Simulation summary

Within rev-vdW-DF2, one Sn atom on free-standing pristine monolayer 1H-NbS2 (at the transition state for passing through) is found to have a normal distance to the central plane of the 2D layer of 1.10 Å, a Sn Bader charge of 0.88 e, a Hirshfeld atomic spin moment, Sn of 0.00 Bohr magnetons, a total spin magnetic moment of 0 Bohr magnetons, a shortest Sn-S distance of 2.35 Å and a shortest Sn-Nb distance of 2.71 Å.

Na (single atom) / free-standing pristine 1L 1T-HfSe2 (TS for passing through the sheet) was studied in r2SCAN+rVV10, where its normal distance to the central plane of the 2D layer equals 0.00 Å, its Na Bader charge equals 0.79 e, its shortest Na-Hf distance equals 2.69 Å, its shortest Na-Se distance equals 2.72 Å and its distortion energy of the sheet equals 3.04 eV.